When the CaSc<sub>2</sub>Pd<sub>2</sub>(100) surface (P4/mbm) (slab thickness = 3.9 Å) is calculated with GGA-PBEsol, the specific surface energy is 1.29 J/m2.
We ran HSE on the NbW<sub>2</sub>Mo<sub>4</sub>(110) surface (Fmmm) (slab thickness = 3.9 Å) (remark: doubtful: it includes the strain energy of another functional's geometry) and found that its specific surface energy is 3.35 J/m2.
We ran r2SCAN+SOC on the HfPt<sub>2</sub>(101) surface (I4/mmm) (slab thickness = 12.7 Å) (remark: doubtful: it includes the strain energy of another functional's geometry) and found that its specific surface energy is 2.07 J/m2.
We ran MEAM (force field) on the FeCoNi<sub>3</sub>(110) surface (I4mm) (slab thickness = 3.5 Å) and found that its specific surface energy is 2.00 J/m2.
When the (11-20) surface of Nb2CuC (P63/mmc) (6.2 Å film) is calculated with N12 (remark: doubtful: it includes the strain energy of another functional's geometry), the specific surface energy is 2.47 J/m2.
When the CaPt<sub>2</sub>GeSi(100) surface (P4/nmm) (slab thickness = 12.7 Å) is calculated with HSE (remark: doubtful: it includes the strain energy of another functional's geometry), the specific surface energy is 0.89 J/m2.
When the BaPdS<sub>2</sub>(110) surface (Cmcm) (slab thickness = 17.0 Å) is calculated with AM05, the specific surface energy is 0.40 J/m2.
When the DyTl(110) surface (Pm-3m) (slab thickness = 8.0 Å) is calculated with MACE-MPA-0 (machine-learned potential), the specific surface energy is 0.73 J/m2.